amorphous InGaZnO4, Ga atom (neighbours O at 1.82, 1.84, 1.86 and 1.87 Å; nearest metal Zn at 2.98 Å; 1.94 Å from the defect) at an O vacancy (charge +2; the missing O was bonded to 1 In and 2 Ga; nearest metals Ga at 1.9 Å, Ga at 2.2 Å, In at 2.3 Å, Zn at 2.8 Å and Zn at 2.9 Å)
functional: r2SCAN meta-GGA
remark: such values missed their lab check; a learned potential made the glass; the sign means little, as η is near 1
⁷¹Ga quadrupolar coupling constant C_Q: 10.5 MHz
η (EFG): 0.94

F occupying the oxygen site in amorphous 10:1:1 In-Ga-Zn oxide, at an O site with original In–O bond lengths of 2.01, 2.12 and 2.14 Å, E$_F$ at the CBM, referenced to ½F$_2$ and ½O$_2$
functional: HSE06 hybrid DFT
remark: a learned potential made the glass; not checked against measurements; one site in one model
E^f (q = +1): -1.42 eV
E^f (q = -1): 0.26 eV

O at the Rh(111)/TaN(0001) coincidence interface with Ta-terminated WC-type TaN, Γ = 1/1.00 atoms/nm², 16:13 interface supercell, twisted by 13.9°, TaN lattice strained 1.5% and 1.5%
functional: DFT (PBEsol)
remark: the same calculation in r2SCAN missed its lab check; an idealized interface, with no sites tried inside the TaN; the conductor would break within itself first
ΔW$_{sep}$ per solute atom (Rice-Wang), solute on the Rh fracture surface, negative for embrittlement: 0.09 eV

CaCu$_4$P$_2$ (calcium copper phosphide) [P4$_2$/mnm], at the r2SCAN equilibrium geometry
functional: r2SCAN + Boltzmann transport with a constant mean free path
remark: this method missed its lab check; so anisotropic that a polycrystal's value can lie far from the mean
apparent carrier concentration from the magnitude of the mean Hall coefficient at 295 K: 1.00 ×10²² cm⁻³
μ$_H$/λ at 295 K (mean free path λ in nm): 2.04 cm2/V·s

amorphous Ga-Zn mixed oxide with a molar Ga-to-Zn ratio of 1:2, O atom (neighbours Ga at 1.95 Å (which has 4 O), Ga at 1.96 Å (3 O), Zn at 1.97 Å (4 O), Zn at 2.15 Å (4 O); 1.69 Å from the defect) at an O vacancy holding one H (charge 0; as H on metal; the missing O was bonded to 3 Ga; nearest metals Ga at 1.7 Å, Ga at 1.9 Å, Ga at 2.1 Å, Zn at 2.6 Å and Zn at 3.4 Å)
functional: HSE06 on r2SCAN geometries
remark: not checked against measurements; a learned potential made the glass; it may ionize in a larger cell; this form is never the stable one in HSE06
isotropic hyperfine interaction constant of the ¹⁷O nucleus: -76.0 MHz
principal ¹⁷O hyperfine coupling constant of smallest magnitude: -65.2 MHz
intermediate-magnitude principal component of the oxygen-17 hyperfine interaction: -65.9 MHz
principal value of A(¹⁷O) with the largest magnitude: -96.8 MHz

gas-phase reaction MoF4 → MoF3 + F
functional: PBE0-D3(BJ)
R(Mo-F_LG) in the reactant, LG = leaving group: 1.848 Å
sum of Wiberg-Mayer bond orders to the leaving ligand: 0.82
relaxed force constant of the bond that breaks: 440 N/m
Σq_Bader over the atoms of the leaving ligand, reactant state: -0.62 e
vertical electronic dissociation energy (unrelaxed fragments): 484 kJ mol⁻¹

amorphous Si$_3$N$_4$ surface with 4.3 NH$_2$ and 4.3 NH groups per nm², O atom (bonded to Ru, and to N of the surface) of intact adsorbed RuO4, 0.86 nm⁻² coverage
functional: r2SCAN ΔSCF on r2SCAN+rVV10 geometries
remark: not checked against measurements; one small patch, and a learned potential made the glass; the surface is metastable, as it has a lower form; a bond of the surface opens
ΔBE_initial(O 1s) vs. O bonded to Ru in RuO$_4$(g): -1.61 eV

MgAl2Si2 [P-3m1], r2SCAN structure
functional: PBEsol + Boltzmann transport with a constant relaxation time
remark: the same calculation in r2SCAN missed its lab check on Hall coefficients for a constant mean free path
ordinary Hall effect (OHE) coefficient in a weak a-axis magnetic field at 295 K (negative for electrons): -11.5 ×10⁻¹⁰ m³/C
normal Hall coefficient at 295 K in a weak magnetic field parallel to c (negative for n-type conduction): -10.6 ×10⁻¹⁰ m³/C
ordinary Hall effect (OHE) coefficient averaged over orientations at 295 K (weak field, negative for electrons): -11.2 ×10⁻¹⁰ m³/C

aqueous conversion of [CeF2(H2O)6]²⁺ (dodecahedral, singlet) to [CeF2(H2O)7]²⁺ (tricapped trigonal prismatic, singlet), H₂O(l) used to balance the equation
functional: LC-ωPBE-D3(BJ)/SMD//B3LYP-D4 with no outer waters
remark: not checked against measurements
ΔG°(25 °C): 28.4 kJ mol⁻¹

Ge (germanium) [Fd-3m], triaxial tension, σ$_1$ = σ$_2$ = σ$_3$
functional: DFT (PBEsol)
σ$_{hyd}$ (tensile, mean linear strain 0.8%): 1.50 GPa
σ$_{hyd}$ (tensile, mean linear strain 2%): 3.45 GPa
σ$_{hyd}$ (tensile, mean linear strain 4%): 5.96 GPa
σ$_{hyd}$ (tensile, mean linear strain 6%): 7.74 GPa
σ$_{hyd}$ (tensile, mean linear strain 8%): 8.94 GPa
σ$_{hyd}$ (tensile, mean linear strain 10%): 9.70 GPa

the reaction Al(CH3)3* + MoF6* → Al(CH3)3F* + MoF5* on Mo(110)
functional: r2SCAN+rVV10//rev-vdW-DF2
remark: this method puts whole depositions too far uphill; an adsorbed state has a lower form, perhaps behind a barrier
Δ$_r$E for separately adsorbed species: -1.70 eV

amorphous indium gallium zinc oxide with an atomic ratio of In:Ga:Zn = 1:2:1, O atom (bonded to 3 Ga; 3.96 Å from the defect) at interstitial H (charge -1; as H on metal; nearest metals In at 1.8 Å, In at 2.6 Å, In at 3.2 Å, In at 3.4 Å and Ga at 3.4 Å)
functional: HSE06 on r2SCAN geometries
remark: such values missed their lab check; a learned potential made the glass; usually not the lowest form at this charge; the sign means little, as η is near 1
C_Q (e²qQ/h) of ¹⁷O: -5.15 MHz

diamond cubic elemental silicon, substitutional Cu (Cu$_\text{Si}$), charge -2, spin 1/2, about Cs symmetry, nucleus: Si with 4 Si at 2.36 Å, 7.54 Å from the atom with the most spin, mean of 2 alike
functional: PBEsol on HSE06 geometries
spin-up minus spin-down electron count in the atom's Voronoi cell: 0.020 electrons

gas-phase fragmentation of precursor ion SnH$_3$(SiH$_3$)⁺ to product ion SnH$_3$⁺ and neutral SiH$_3$
functional: ωB97M-V//ωB97X-D3(BJ)
remark: not checked against measurements
ΔE$_{diss}$(0 K): 1.29 eV

ceria (ceric oxide), substitutional Mg impurity at the Ce site (Mg$_\text{Ce}$), chemical potentials referenced to the elemental phases
functional: rev-vdW-DF2 with HSE06 band edges
remark: not checked against measurements
energy of defect formation with the Fermi level at the gap centre: 6.36 eV
most stable charge state with the Fermi level at midgap: -2 e

Si₂Ge≡Si• centre near the HfO$_2$/SiO$_2$/Si$_{0.75}$Ge$_{0.25}$(001) interface, Si$_{0.75}$Ge$_{0.25}$ pseudomorphically strained to Si, 0.4 Å into the Si0.75Ge0.25 from interface 1, the upper (001) face of Si0.75Ge0.25 against SiO2, total charge +1, reaction: Si-H + H on an anion → bare Si + H2
functional: HISS
remark: one path at one site in one model; the same calculation in HSE06 missed its lab check
reverse reaction barrier: 0.88 eV